{"formula": "norsethite MgBaC2O6", "sg": "R-3m", "xc": "HSE06@PBE", "calculated energy gap [eV]": 6.17}
{"formula": "3R-MoSSe", "sg": "R3m", "xc": "rVV10", "volume per atom [A^3/atom]": 19.8}
{"formula": "BiSbSeTe2", "case": "two-dimensional structure", "xc": "PBE", "lattice parameter a [Å]": 4.284, "average nearest-neighbor distance [Å]": 3.037, "height difference Δz between the highest and lowest atoms [Å]": 7.194, "minimum distance from Bi to its nearest neighbors [Å]": 3.057, "longest Bi–neighbour distance in the first coordination sphere [Å]": 3.116}
{"formula": "ZrNaS2", "sg": "R3m", "xc": "PBE", "θD from elastic constants [K]": 352.5}
{"formula": "Bi2Na", "sg": "Fd-3m", "xc": "PBE+D3", "remark": "doubtful", "density of states within about 0.2 eV of the Fermi energy [states/eV per atom]": 0.643}
{"formula": "PdPtNb6", "sg": "P4/mmm", "xc": "PBE", "calculated energy gap [eV]": 0.00}
{"formula": "Sn3Cu7Fe3", "sg": "P63", "xc": "PBE", "largest local magnetic moment (spin contribution) [μB]": 2.450}
{"formula": "LuSi2NbO8", "sg": "I-4m2", "case": "+3% biaxial strain in the (001) plane", "xc": "PBEsol", "volume per atom [A^3/atom]": 11.2}